Calculated properties

| Formula | System | Functional | Remark | Result |
|---|---|---|---|---|
| (2×1)-reconstructed Si(100) carrying one F on every dimer atom | etch step (*Si)2(*SiF)Si• + IF5(g) → (*Si)2(*SiF)SiF + IF4(g) (the dangling bond taking F from IF5), simulation cell with a 1.18 nm² cross-section parallel to the surface | r2SCAN+rVV10 | this method missed its lab check on barriers; semilocal DFT tends to lower or remove radicals' barriers | activation barrier relative to the adsorbed state 0.29 eV; E_TS relative to the separated reactants -0.28 eV; E_a,rev (from the adsorbed products) 1.79 eV; overall activation energy with desorption included, taken as the largest climb from any state to a later one 0.40 eV |
| a-SiO2 surface, OH coverage 4.1 nm⁻² | etch step (*O)2SiF(OH) + HCl(g) → (*O)2SiClF + H2O(g) (HCl replacing OH), initial first coordination shell of one Si: F at 1.59 Å and O at 1.59, 1.61, 1.63 Å, in-plane cell area 1.45 nm² | r2SCAN+rVV10 | this method missed its lab check on barriers; one patch of a glass that a learned potential made; one site of one small amorphous model; the reference surface relaxed to a lower form; the surface is metastable, as it has a lower form | activation barrier relative to the adsorbed state 0.75 eV; E_TS relative to the separated reactants 0.41 eV; E_a,rev (from the adsorbed products) 0.65 eV; overall activation energy with desorption included, taken as the largest climb from any state to a later one 0.75 eV |
| otherwise clean Si(001)-2×1, with its top layer of Ge | reaction SiHCl2* → SiHCl* + Cl* (decomposition of an adsorbed fragment; the group's Cl moves to a surface Ge atom that is three or more bonds from its site, and its Si atom bonds to a surface Ge atom that is two bonds from its site) at the two atoms of one dimer (Ge-SiHCl2 and Ge-H), 2.36 nm² cell | HSE06-D3(BJ)//r2SCAN+rVV10 | r2SCAN+rVV10 missed its lab check on barriers; a state with two lone dangling bonds may have a lower, spin-polarized form | barrier height 0.90 eV; reverse reaction barrier 0.58 eV |
| otherwise H-covered germanium(001)-2×1, strained by −1.5% in-plane | reaction Cl* + H* → HCl(g) (recombinative desorption; both atoms leave one Ge atom) with both atoms from the first of two neighbouring top atoms that aren't dimerised (GeH-Cl and GeH-H), cell cross-section 2.48 nm² parallel to the surface | ωB97M-V//r2SCAN+rVV10 | r2SCAN+rVV10 missed its lab check on barriers | barrier height 2.19 eV; activation energy of the reverse reaction starting from the adsorbed products 0.75 eV |